First-principles data

| Crystal | Symmetry | System | Theory | Remark | Result |
|---|---|---|---|---|---|
| iron cobalt silicide (Fe₂Co₅Si) | Pbam | (100) face, 12.0 Å film | r2SCAN+rVV10 | - | calculated energy gap 0.00 eV |
| NbSiSe | P4/nmm | neutral Se vacancy defect (Vac_{Se}), 48-atom cell, from the pure elements | LDA | doubtful: it includes the strain energy of another functional's geometry | formation energy E_f 3.10 eV |
| ZrAuCu4 | F-43m | neutral Cu vacancy, 24-atom cell, from the pure elements | GGA-PBEsol | - | formation energy E_f 1.08 eV |
| scandium(III) selenide | R3̄ | neutral native Sc interstitial (Scᵢ), 40-atom cell, Sc-rich | GGA-PBEsol | - | formation energy E_f -2.14 eV |
| intermetallic Ir₅Co₄ | I4/mmm | neutral N interstitial (Nᵢ), 27-atom cell, from the pure elements | MACE-MPA-0 (machine-learned potential) | not the ground state | formation energy E_f 1.02 eV |
| Ba₂AgB₂S₆ | C2/m | - | WC | - | DOS near E_F (about ±0.4 eV) 0.149 states/eV per atom |
| intermetallic V₃Mo (110) | Cmcm | 9.8 Å film | r²SCAN | - | work function φ 4.03 eV |
| rhodium gallium selenide (RhGaSe₃) | P2₁/m | free-standing 2D crystal, 2 layers | HSE06+D3 | - | EA 4.42 eV |
| La₂ScTe₂S₂ (100) | I4/mmm | 4.8 Å film | r2SCAN+D3(BJ)-ATM | - | calculated energy gap 0.00 eV |
| rubidium tin indium chloride (RbSnInCl₆) | P312 | (112̄0) face, 10.6 Å film | HISS | - | calculated energy gap 4.62 eV |
| Bi₂Sb₂Se₃Te₃ | - | substitutional S on the Se site (S_{Se}) (3-fold site) in a sheet, 1 in 6 | r²SCAN | doubtful | EA 4.95 eV |
| MgHfPd2 | Cmmm | - | GGA-PBEsol | - | DOS near E_F (about ±0.4 eV) 0.600 states/eV per atom |